Computed values

formula & space group & method & bulk resistivity times mean free path along the axis where the product is largest [×10⁻¹⁶ Ω m²] \\
\hline
InSn4Bi & C2/m & r2SCAN meta-GGA & 12.0 \\
Sc6As3P2Te & C2/m & r2SCAN meta-GGA & 42.2 \\
CrRh4AuGa2 & P4/mmm & r2SCAN meta-GGA & 34.0 \\
NiPtAu2Sn6 & P21/c & r2SCAN meta-GGA & 26.5 \\